First-principles data

With r2SCAN with HSE06's shift, we obtain for Ge$_{44}$Te$_{12}$Se$_{44}$ glass (at.%) (remark: a learned potential made the glass; this method failed a lab check: Tauc gap, between like materials) a calculated Tauc gap energy E$_T$ of 0.843 eV.
Calculations on Si$_{47}$Te$_{53}$ glass (at.%) with r2SCAN with HSE06's shift (remark: a learned potential made the glass; this method failed a lab check: Tauc gap, between like materials) yield a calculated Tauc gap energy E$_T$ of 1.19 eV.
Calculations on Ta$_2$O$_5$–Sc$_2$O$_3$ glass (88 mol% Ta$_2$O$_5$, 12 mol% Sc$_2$O$_3$) with r2SCAN with HSE06's shift (remark: a learned potential made the glass) yield a calculated Tauc gap energy E$_T$ of 4.71 eV and an index of refraction at 633 nm of 2.092.
Calculations on Al$_{0.56}$B$_{0.37}$Si$_{0.07}$O$_{0.64}$N$_{0.59}$ glass with r2SCAN with HSE06's shift (remark: a learned potential made the glass) yield a calculated Tauc gap energy E$_T$ of 4.87 eV and an index of refraction at 633 nm of 1.808.
With r2SCAN with HSE06's shift, we obtain for amorphous Al69Ti31 oxide (remark: a learned potential made the glass) a calculated Tauc gap energy E$_T$ of 4.22 eV and an index of refraction at 633 nm of 1.939.
With r2SCAN with HSE06's shift, we obtain for ZrO$_2$–La$_2$O$_3$–SiO$_2$–BaO glass (51.4 mol% ZrO$_2$, 11.7 mol% La$_2$O$_3$, 19 mol% SiO$_2$, 17.9 mol% BaO) (remark: a learned potential made the glass) a calculated Tauc gap energy E$_T$ of 5.36 eV and an index of refraction at 633 nm of 1.959.
With r2SCAN with HSE06's shift, we obtain for B$_2$O$_3$–ZnO–Al$_2$O$_3$–ZrO$_2$ glass (27.5 mol% B$_2$O$_3$, 42 mol% ZnO, 17.4 mol% Al$_2$O$_3$, 13 mol% ZrO$_2$) (remark: a learned potential made the glass) a calculated Tauc gap energy E$_T$ of 5.29 eV and an index of refraction at 633 nm of 1.741.
Calculations on amorphous As34Ge27Te39 with r2SCAN with HSE06's shift (remark: a learned potential made the glass; this method failed a lab check: Tauc gap, between like materials) yield a calculated Tauc gap energy E$_T$ of 0.727 eV.
Calculations on La$_2$O$_3$-Al$_2$O$_3$ glass (molar ratio 89:11) with r2SCAN with HSE06's shift (remark: a learned potential made the glass) yield a calculated Tauc gap energy E$_T$ of 5.02 eV and an index of refraction at 633 nm of 2.056.
Calculations on Ge$_{19}$As$_{15}$Se$_{66}$ glass (at.%) with r2SCAN with HSE06's shift (remark: a learned potential made the glass; this method failed a lab check: Tauc gap, between like materials) yield a calculated Tauc gap energy E$_T$ of 1.72 eV.
Calculations on amorphous lanthanum hafnium oxynitride (Hf/(La+Hf) = 0.05, N/(N+O) = 0.43) with r2SCAN with HSE06's shift (remark: a learned potential made the glass) yield a calculated Tauc gap energy E$_T$ of 2.76 eV and an index of refraction at 633 nm of 2.442.
Calculations on amorphous Si74Mg18B8 oxynitride with 15% N with r2SCAN with HSE06's shift (remark: a learned potential made the glass) yield a calculated Tauc gap energy E$_T$ of 5.98 eV and an index of refraction at 633 nm of 1.606.